rock-salt aluminum nitride, (100) facet, outermost layer AlN, subsurface AlN, from the bulk band edges by r²SCAN -> ionization potential 4.80 eV [observed: AlN (P63mc): ionisation energy = 9.5 eV (air-exposed epitaxial film, unchanged after sputter and anneal, synchrotron ARUPS)]
LiTaF6 (lithium hexafluorotantalate) (No. 148), (10-14) facet, outermost layer half a layer of F, subsurface half a layer of F and LiTaF2, from the bulk band edges by HSE06 -> ionization potential 12.08 eV
YAgW2O8 (No. 12), (11-1) facet, outermost layer Ag, subsurface half a layer of O, half a layer of O and O, from the bulk band edges by r²SCAN -> ionization potential 6.20 eV
La2MoO5 (I4/m), (211) surface, ending in 4 O over MoO, from the bulk band edges by HSE06 -> ionization potential 5.22 eV
Ag2InAlTe4 (No. 82), (101) facet, outermost layer Te, subsurface Al, Te and In, from the bulk band edges by HSE06 -> ionization potential 5.66 eV
RbK2TbV2O8 (P-3m1), (01-11) surface, ending in half a plane of Rb over KO, from the bulk band edges by HSE06 (remark: 4f levels left out) -> ionization potential 5.96 eV
Mg(BF4)F (No. 15), (100) facet, outermost layer F, subsurface MgBF3, from the bulk band edges by HSE06 -> ionization potential 10.99 eV
K3La(AsO4)2 (No. 4), (001) facet, outermost layer O (out of KAsO), subsurface KAs (out of KAsO) and O, from the bulk band edges by HSE06 -> ionization potential 8.16 eV
L-Mg2NF, (001) facet, outermost layer Mg, subsurface NF, from the bulk band edges by r²SCAN -> ionization potential 4.28 eV
Bi2OSe2 (No. 129), (001) facet, outermost layer Se, subsurface Bi, from the bulk band edges by r²SCAN+rVV10 -> ionization potential 5.55 eV
Ba2CaB6O12 (No. 167), (10-14) facet, outermost layer O (out of BaO), subsurface Ba (out of BaO) and B, from the bulk band edges by HSE06 -> ionization potential 7.87 eV
Er3CuSnS7 (P63), (11-20) surface, ending in half a plane of Cu2Sn2S2 over ErS2, from the bulk band edges by r²SCAN (remark: 4f levels left out) -> ionization potential 6.00 eV
monoclinic zirconium molybdate (No. 15), (001) facet, outermost layer O, subsurface O and O, from the bulk band edges by r²SCAN -> ionization potential 8.40 eV
Rb2ZrF6 (rubidium hexafluorozirconate) (No. 164), (01-11) facet, outermost layer 2 F, subsurface F, from the bulk band edges by r²SCAN -> ionization potential 9.33 eV
C12H10Cl3N2Sb (No. 2), (1-10) facet, outermost layer H, subsurface Cl, from the bulk band edges by HSE06 -> ionization potential 6.18 eV
Cd(NH3)2B6O10N2H6 (Fdd2), (100) surface, ending in O (out of CdN2O2) over B (out of NH3BO), O, B, half a plane of H, half a plane of O, half a plane of H, NH3O (out of NH3BO), HB, CdN2O (out of CdN2O2) and HB, from the bulk band edges by HSE06 -> ionization potential 8.27 eV